DFT results

When a recoiling N atom in Si3N4 (β-Si3N4 structure, on a threefold axis, bonded to 3 Si, 182-atom cell at 0 K, kicked along [-0.96 1 -0.04 0.97], 15° from pointing at a bonded neighbour, on a line that passes 0.5 Å from the Si atom 1.7 Å ahead, one trajectory after a recoil of 42.8 eV) is calculated with HSE06 on r²SCAN geometries (remark: not checked against measurements), the E$_{stored}$ (relaxed defect configuration) is 9.03 eV.